Simulation summary

GGA-PBEsol gives magnesium metastannate (MgSnO<sub>3</sub>) (space group R-3) (R-3 atomic arrangement with 62% mixed pairs) a relative energy vs. the R-3 ordering with 25% heteroatomic pairs of 106.3 meV/atom.